Calculated properties

Crystal  Space group  Case  Functional  Remark  Result
orthorhombic V3Al  Cmmm  -  HISS  -  N(E) within ~0.4 eV of E_F 0.756 states/eV per atom
trigonal Fe2CoNi3  P-3m1  -  PBEsol  -  formation energy from the elements 0.01 eV/atom
B19 TiPt  Pmma  (110) surface, 8.2 Å film  r2SCAN  -  E_surf 2.03 J m⁻²
monoclinic Hf2Zr2VS10  C2/m  substitutional titanium on the zirconium site (Ti(Zr)), 1/4 substitution  vdW-DF-cx  doubtful: it includes the strain energy of another functional's geometry  substitution energy 0.52 eV
trigonal Mg2Pd3Sn(10-10) slab  P-3m1  7.8-Å-thick slab  HSE06  -  calculated VBM–CBM gap 0.00 eV
D019 Ti3Sn  -  -  PET-OMat-S (machine-learned potential)  -  formation energy from the elements -0.31 eV/atom
orthorhombic Ca2MgS3(010) slab  Immm  13.8-Å-thick slab  HSE06  -  IP 5.57 eV
triclinic ordered Cd0.25Zn0.75Te  P1  substitutional mercury on the cadmium site (HgCd), 1/4 substitution  LDA  doubtful: it includes the strain energy of another functional's geometry  substitution energy 0.39 eV
monoclinic Pd4Au3Sn2(001) slab  C2/m  8.4-Å-thick slab  r2SCAN+SOC  -  calculated VBM–CBM gap 0.00 eV
tetragonal ordered Ir3In0.5Al0.5  P4/mmm  neutral aluminum antisite on the iridium site (AlIr) (next to 4 Al and 8 Ir), 32-atom cell, chemical potentials of the pure elements  r2SCAN  -  formation enthalpy -1.45 eV
monoclinic CaAl2O4  P2_1/m  substitutional phosphorus on the oxygen site (PO) (site 2 of 4), P doping level: 12.5%  r2SCAN  doubtful  calculated largest spacing between adjacent energy levels near the Fermi level 2.471 eV
tetragonal Zr4NbC5  I4/mmm  -  PBEsol  -  incompressibility 252 GPa